Calculated properties

Task: estimate the PET-OMat-S (machine-learned potential) result for Rb₂CdO₂ (001) (space group Pbcn, #60) (12.6 Å thin film).
Answer: surface energy 0.30 J/m2

Task: estimate the WC result for the (001) surface of Ba2SnTe3 (space group C2/c) (13.6 Å film) (remark: doubtful: it includes the strain energy of another functional's geometry).
Answer: surface energy 0.39 J/m2

Task: estimate the r²SCAN result for wurtzite InN (101̄0) (6.1 Å thin film).
Answer: surface energy 1.34 J/m2

Task: estimate the r²SCAN result for the (10-10) surface of Sc6RuP2 (space group P-62m) (18.5 Å film).
Answer: surface energy 0.92 J/m2

Task: estimate the PET-OMAD-S (machine-learned potential) result for the (11-20) surface of NaCuBrI (space group P3m1) (6.5 Å film).
Answer: surface energy 0.08 J/m2

Task: estimate the N12 result for YAlCO (112̄0) (space group R3̄m, #166) (8.6 Å thin film) (remark: doubtful: it includes the strain energy of another functional's geometry).
Answer: surface energy 1.79 J/m2

Task: estimate the PET-MAD-S 1.6 (machine-learned potential) result for FrAsH (010) (space group C2/m, #12) (11.5 Å thin film).
Answer: surface energy 0.34 J/m2

Task: estimate the WC result for the (0001) surface of Ca2Pd6Sn (space group P-3m1) (6.0 Å film) (remark: doubtful: it includes the strain energy of another functional's geometry).
Answer: surface energy 1.06 J/m2

Task: estimate the LDA result for the (100) surface of PuPt2Si2 (space group P4/nmm) (8.4 Å film) (remark: not the ground state; doubtful: it includes the strain energy of another functional's geometry).
Answer: surface energy 1.61 J/m2

Q: What does PBEsol give for KCuSe (112̄0) (space group P6₃/mmc, #194) (4.1 Å thin film)?
A: The surface energy is 0.36 J/m2.

Q: What does r²SCAN+D3(BJ) give for TiCu₂Al (110) (space group Fm3̄m, #225) (8.4 Å thin film)?
A: The surface energy is 2.40 J/m2.

Q: What does PBEsol give for the (0001) surface of Fe3Al (space group P63/mmc) (10.3 Å film)?
A: The surface energy is 2.35 J/m2.

Task: estimate the PET-OMat-S (machine-learned potential) result for the (11-20) surface of Sc4InC2S (space group P-6m2) (5.0 Å film).
Answer: surface energy 1.48 J/m2

Q: What does vdW-DF-cx give for Hf₃C₂N (101̄0) (space group P3̄m1, #164) (5.6 Å thin film) (remark: doubtful: it includes the strain energy of another functional's geometry)?
A: The surface energy is 4.35 J/m2.

Q: What does PET-MAD-S 1.6 (machine-learned potential) give for TaNb₂Al (110) (space group P4/mmm, #123) (7.2 Å thin film)?
A: The surface energy is 2.26 J/m2.

Task: estimate the BEEF-vdW result for BaAuO₂ (112̄0) (space group R3̄m, #166) (4.2 Å thin film) (remark: doubtful: it includes the strain energy of another functional's geometry).
Answer: surface energy 0.41 J/m2

Q: What does WC give for alpha-LiMgN (110) (space group F4̄3m, #216) (8.8 Å thin film) (remark: doubtful: it includes the strain energy of another functional's geometry)?
A: The surface energy is 1.44 J/m2.

Q: What does PBEsol give for Nb₅Pt₄Cu (110) (space group P4/mmm, #123) (7.9 Å thin film)?
A: The surface energy is 2.60 J/m2.

Task: estimate the HSE06 result for KLiCu₂Cl₄ (001) (space group I222, #23) (4.0 Å thin film).
Answer: surface energy 0.08 J/m2

Task: estimate the PBEsol result for PdAsS (001) (space group P2₁3, #198) (11.8 Å thin film).
Answer: surface energy 0.55 J/m2

Q: What does LDA give for the (10-11) surface of MgZr2 (space group C2/m) (5.5 Å film) (remark: doubtful: it includes the strain energy of another functional's geometry)?
A: The surface energy is 1.38 J/m2.

Q: What does EAM (force field) give for AgCu₄ (110) (space group I4/mmm, #139) (5.6 Å thin film)?
A: The surface energy is 1.20 J/m2.

Q: What does PBEsol give for NiCu₂ (0001) (space group P3̄m1, #164) (18.4 Å thin film)?
A: The surface energy is 1.74 J/m2.

Q: What does SevenNet-l3i5 (machine-learned potential) give for the (11-20) surface of Zr4ZnGaC2 (space group P-6m2) (4.9 Å film)?
A: The surface energy is 1.64 J/m2.